Calculated properties

polar orthorhombic HfO2 [Pca21], C on the O site paired with C on the O site, charge state 0, 4-fold coordinated O site, C1 symmetry | PBEsol at r2SCAN's lattice | d(C–C) at the defect: 1.379 Å
β-Si3N4(0001) surface with 6.0 NH2 and 6.0 NH groups per nm², etch step (*N)2SiF2 + HBr(g) → (*N)SiBrF2 + *NH (HBr breaking the Si-N back bond; once the site has reacted with 1 HF; the site also has a dative bond to *NH2), lateral cell area of 1.50 nm² | ωB97M-V//r2SCAN+rVV10 (remark: not checked against measurements; a proton is already shared or passed in the adsorbed state) | pre-reaction adsorption energy, negative for a bound state: -1.15 eV
Si2N2O [Cmc21], Cl migration by the interstitial mechanism, path: the lowest for long-range travel along one line, charge +1 | GGA-PBEsol (remark: not checked against measurements) | migration barrier: 0.68 eV | ΔV_m (> 0 if the migration barrier rises under compression): -0.9 Å^3 | strain derivative of the migration barrier for biaxial strain in the (001) plane (tensile positive): -34 meV/% | strain derivative of the migration barrier for uniaxial stress along [100] (tensile strain positive): 8 meV/%
Ge (Fd-3m) doped with 0.781 at.% substitutional V (3.4×10²⁰ cm⁻³), periodic charge-neutral doping, pristine r2SCAN lattice constants, SOC not included, using the L-valley conduction band edge | LAK on r2SCAN geometries (remark: not checked against measurements) | mean energy of the majority-spin V d level in the conduction band above the valence band edge: 1.21 eV | low-energy edge of the majority-spin vanadium d level in the conduction band, referenced to the valence band top: 0.97 eV | maximum energy of the majority-spin V d-like conduction-band resonance above E_VBM: 1.39 eV | filling of the majority-spin V d level in the conduction band: 0.0 % | V weight of the majority-spin V d level in the conduction band: 45 %
gas-phase dissociation Y(NMe2)2(OH) → Y(NMe2)(OH) + NMe2 | B2GP-PLYP-D3(BJ)//ωB97X-D3(BJ) (remark: not checked against measurements) | bond dissociation energy at 0 K: 3.52 eV
gaseous GeF, name: fluorogermylidyne radical | G0W0@ωB97X-D3(BJ)//ωB97X-D3(BJ) (remark: not checked against measurements) | vertical ionization energy from occupied level 1 (counted from the HOMO, degenerate levels as one): 7.5 eV | vertical ionization energy from occupied level 2 (counted from the HOMO, degenerate levels as one): 12.6 eV | vertical ionization energy from occupied level 3 (counted from the HOMO, degenerate levels as one): 13.4 eV | vertical ionization energy from occupied level 4 (counted from the HOMO, degenerate levels as one): 14.6 eV | vertical ionization energy from occupied level 5 (counted from the HOMO, degenerate levels as one): 14.9 eV | vertical ionization energy from occupied level 6 (counted from the HOMO, degenerate levels as one): 17.4 eV
F-43m ZnSe containing 3.4×10²⁰ cm⁻³ of P_Se defects (1.56% of Se sites), periodic dopants in charge state q = 0, undoped lattice parameters from r2SCAN, w/o SOC | LAK on r2SCAN geometries (remark: not checked against measurements) | rigid-band E_V − E_F of the undoped host at the same hole density: 0.089 eV | density of states at the Fermi energy for a rigid-band model of the pristine host with equal hole density: 5.8e+21 per eV per cm³
atomic H on Si-terminated PtSi(011) (b < a < c setting) with 5.1 F per nm² preadsorbed, simulation cell of 1.58 nm² in the surface plane | optB88-vdW//rev-vdW-DF2 (remark: the same calculation in rev-vdW-DF2 missed its lab check on clean surfaces) | E_form (ref. H2(g)): 0.10 eV | coverage-induced change in adsorption energy from the clean surface (positive if weaker): 0.74 eV
MoS2 (monolayer), one impact of a neutral 25 eV O atom, 0 K slab, normal-incidence trajectory whose line lies 1.44 Å and 1.89 Å from two S atoms at the top, taken at the projectile's force maximum | PBEsol on r2SCAN geometries (remark: not checked against measurements; one trajectory, not a mean) | PE vs. resting slab + distant projectile: 3.00 eV
free-standing (001) slab of polar orthorhombic (Pca21) Hf0.5Zr0.5O2 with 6 cation layers, polarization along c, alternating Hf and Zr planes, 1×2 surface cell, 2 × (OH⁻ on +P, H⁺ on −P), 2 Sc on Hf sites and 1 O vacancy per 53 Å² cell, dopants in the surface cation layer on the −P side | LDA on r2SCAN+rVV10 geometries (remark: the same calculation in r2SCAN+rVV10 missed its lab check; includes a rearrangement of a face with the dopants in the middle) | scandium segregation energy relative to the mid-slab position, negative values favorable: -0.571 eV per Sc
gaseous InCl2(NC4H8), name: dichloro(pyrrolidino)indium | binary-encounter-Bethe (BEB) theory on Hartree-Fock orbitals with an ωB97M-V threshold (remark: this method missed its lab check) | peak electron-impact TICS: 21.2 Å²
Si, substitutional In atom paired with a substitutional Pt atom, q = 0, S = 1/2, approximate Cs symmetry | HSE | spin population summed over all In atoms: 0.01 electrons | spin population summed over all Pt atoms: 0.19 electrons | spin population summed over all Si atoms: 0.80 electrons
amorphous InZnO_x (In/Zn = 1/1), 15 O atoms (those within 4 Å of the defect) at an O vacancy holding two H (charge 0; as two H on metals; the missing O was bonded to 3 In and 1 Zn; nearest metals Zn at 1.9 Å, In at 2.1 Å, In at 2.2 Å, In at 2.8 Å and In at 3.0 Å) | r²SCAN (remark: not checked against measurements; a learned potential made the glass) | initial-state ⟨E_B(defect) − E_B(no defect)⟩ for the O 1s level of the same atoms: 0.02 eV
hydrogen loss from adsorbed CH3CH2OH (CH3CH2OH* → CH3CHOH* + H*) on the Rh(111) slab carrying 1.9 preadsorbed C5H4Me groups per nm², simulation cell of 1.57 nm² in the surface plane | harmonic transition-state theory on optB88-vdW//rev-vdW-DF2 (remark: the same calculation in rev-vdW-DF2 missed its lab check on clean surfaces' barriers) | log10 k_fwd (s⁻¹) at 200 °C: 6.5 | log10 k_fwd (s⁻¹) at 300 °C: 7.6 | log10 k_fwd (s⁻¹) at 400 °C: 8.5 | log₁₀(k_−1/s⁻¹), reverse step, per site with θ = 1 for each reacting adsorbate, T = 300 °C: 7.3
HfS2 [P-3m1], decohesion between adjacent (10-10) planes, 1T, cut between planes spaced 1.05 Å apart, S on both fracture faces | r2SCAN+rVV10 (remark: on a k-mesh that may miss the band edges) | calculated energy gap E_g with the separation across the cleavage plane rigidly increased by 0.15 Å: 1.30 eV | calculated energy gap E_g with the separation across the cleavage plane rigidly increased by 0.3 Å: 1.27 eV | calculated energy gap E_g with the separation across the cleavage plane rigidly increased by 0.45 Å: 1.25 eV | calculated energy gap E_g with the separation across the cleavage plane rigidly increased by 0.53 Å: 1.25 eV | calculated energy gap E_g with the separation across the cleavage plane rigidly increased by 0.6 Å: 1.25 eV | calculated energy gap E_g with the separation across the cleavage plane rigidly increased by 0.8 Å: 1.28 eV
attack of HF(aq) that breaks the Si–N bond of SiF3-NHSiH3 (a cluster representing silicon nitride), extra explicit waters: 4, etchant: 1 M, mechanism: associative | r2SCAN-D4/SMD//B3LYP-D4 (remark: this method missed its lab check) | Gibbs free energy of the third intermediate (adduct) relative to the separated reactants at 25 °C: -57.7 kJ mol⁻¹ | TS4 free energy referenced to the infinitely separated reactants (Si–N bond rupture and H transfer, 25 °C): -16.4 kJ mol⁻¹ | relative free energy of the product complex (PC) at 25 °C, with the sum of the isolated reactants set to zero: -63.3 kJ mol⁻¹
zinc-blende GaSb [F-43m], S on Sb's site, charge +1, Td symmetry, atom: the defect's S, with 4 Ga as neighbours | r²SCAN | on-site IFC along the stiffest principal axis (rest of the lattice fixed): 4.78 eV/Å² | self-force constant along the middle principal axis with the rest of the lattice frozen: 4.73 eV/Å² | on-site force constant along the softest direction (all other atoms fixed): 4.69 eV/Å²
Ni(PF3)4 adsorbed on (111)-oriented, Ni/Si-terminated NiSi after prior adsorption of 2.6 N(CH3)2 per nm², simulation cell of 1.54 nm² in the surface plane | optB88-vdW//rev-vdW-DF2 (remark: the same calculation in rev-vdW-DF2 missed its lab check on clean surfaces) | E_ad (negative = bound): -0.75 eV | coverage-induced change in adsorption energy from the clean surface (positive if weaker): -0.01 eV
amorphous indium gallium zinc oxide with an atomic ratio of In:Ga:Zn = 3:2:1, O atom (bonded to 2 In and 1 Ga at 1.91 to 2.17 Å), pristine, quenched model 5 | HSE06 on r2SCAN geometries (remark: such values missed their lab check; a learned potential made the glass) | NQCC C_Q for ¹⁷O: 2.32 MHz
NF3 adsorbed on bare Cu2O(111), coverage 0.81 per nm², intact | rev-vdW-DF2//r2SCAN+rVV10 (remark: not checked against measurements; at best metastable, as a reacted form is lower in r2SCAN+rVV10) | energy of adsorption, negative when adsorption is favorable: -0.46 eV
shorted FeCAP made of (001)-oriented Pca21 HfO2 and (100)-oriented, oxygen-terminated RuO2 electrodes, 8 cation planes thick, rutile RuO2 strained to fit the film, abrupt single-domain model, polarization counted from cubic fluorite, polarized from bottom to top, with one O moved from the film's outermost layer into the electrode at the top interface, one per 79 Å², neutral cell | r2SCAN+rVV10 (remark: not checked against measurements; an electrode reconstructed) | defect-induced change in total Bader electron population of the bottom electrode's host atoms: 0.04 | number of electrons donated by the defect to the top electrode's own atoms (Bader analysis): 0.17 | Bader charge of the displaced O: -0.63 e | penetration of the moved O beyond the electrode's first metal layer: 1.83 Å
single H atom inserted into amorphous Ta50Si20N30, one simulated sample, most stable site, local environment of Ta at 1.91, 1.97, 2.00 and 2.05 Å, neglecting zero-point motion | r²SCAN (remark: not checked against measurements; a learned potential made the glass) | incorporation energy per atom at the most stable site (H2 gas reference): -0.10 eV
non-polar orthorhombic (Pbcn) HfO2 with N on 3.12% of the anion sites and compensating vacancies on 1.56% of the O sites, Hf32O61N2 supercell in its lowest-energy orientation, clamped to the -2% biaxially strained (001) plane of the polar phase | r²SCAN (remark: not checked against measurements) | shortest axis of the pseudocubic unit cell: 4.931 Å | intermediate pseudocubic lattice constant: 5.138 Å | pseudocubic long-axis length: 5.751 Å
Al2O3 on 4H-SiC(0001), O atom (bonded to 2 Al at 1.71 to 1.77 Å with an angle of 111°; 4.7 Å from the defect's centre; 3.1 Å into the amorphous Al2O3 from the interface at the Si face (0001) of 4H-SiC) at interstitial H (charge -1; 2.9 Å into the amorphous Al2O3 from the interface at the Si face (0001) of 4H-SiC) in a stack | PBEsol ΔSCF on HSE06 geometries (remark: atoms' shifts narrowly missed their lab check; one small model of the interface; includes a wider rearrangement of the stack) | E_B − ⟨E_B⟩ for O 1s (average taken inside the amorphous Al2O3 without the defect): -2.01 eV | O 1s ΔBE (initial-state part, ref. mean BE inside a-Al2O3 without the defect): -1.68 eV | total minus initial-state O 1s BE shift, both measured from the mean line inside the amorphous Al2O3 with the defect absent: -0.33 eV